Computed values

compound	space group	system	theory	longest distance from Re to its first shell of neighbours [Å]	strain normal to the (001) plane [%]
MoReS2Te2	Imm2, No. 44	+1.2% biaxial strain in the (001) plane	r2SCAN	2.351	-1.344